Simulation summary

* (211) Cu₄CaP₂ surface (#136): r2SCAN meta-GGA work function φ 4.09 eV
* (11-1) Nb₅ZrC₄ surface (#12): r2SCAN meta-GGA work function φ 3.35 eV
* La4Cu2O (C2/m), (001) surface: r2SCAN+rVV10 work function φ 2.45 eV
* LaY2Ge4 (Immm), (110) surface: r2SCAN meta-GGA work function φ 3.62 eV
* (101) Ti₅Si₄ surface (#92): r2SCAN meta-GGA work function φ 4.58 eV
* (100) In₂Ti₆O surface (#12): r2SCAN meta-GGA work function φ 4.31 eV
* Pr3Pd4Ge4 (Immm), (107) surface: r2SCAN meta-GGA work function φ 3.83 eV
* (131) InSc₂O surface (#63): r2SCAN meta-GGA work function φ 3.87 eV
* (101) GaFe surface (#123): r2SCAN meta-GGA work function φ 4.62 eV
* (130) ReSc₃O surface (#63): r2SCAN meta-GGA work function φ 3.36 eV
* (101) MnP-type zirconium monotelluride surface: r2SCAN meta-GGA work function φ 3.75 eV
* Sc2AgSi2 (P4/mbm), (100) surface: r2SCAN+rVV10 work function φ 3.34 eV
* (210) MnZrSi surface (#62): r2SCAN+rVV10 work function φ 4.41 eV
* NbRhSi (Pnma), (112) surface: r2SCAN meta-GGA work function φ 4.59 eV
* (10-12) Fe₂TlCl₆ surface (#162): r2SCAN meta-GGA work function φ 5.88 eV
* ScCoNiSi3 (I4/mmm), (114) surface, no spin: r2SCAN meta-GGA work function φ 4.54 eV
* (211) Mo₃W₂Si₃ surface (#72): r2SCAN meta-GGA work function φ 4.59 eV
* (100) AgPtCa₂ surface (#11): r2SCAN meta-GGA work function φ 2.58 eV
* (010) Nb₃C₂ surface (#70): r2SCAN meta-GGA work function φ 3.82 eV
* (01-18) Co₄Mn₃Si surface (#166): r2SCAN meta-GGA work function φ 4.58 eV
* (130) Fe₄ScSi₂ surface (#58): r2SCAN meta-GGA work function φ 4.32 eV
* (103) Co₂ThGe₂ surface (#139): r2SCAN meta-GGA work function φ 3.96 eV
* (103) Cu₆ScSi₂ surface (#123): r2SCAN meta-GGA work function φ 4.38 eV
* Nb2Ru6B (Fm-3m), (331) surface: r2SCAN+rVV10 work function φ 4.55 eV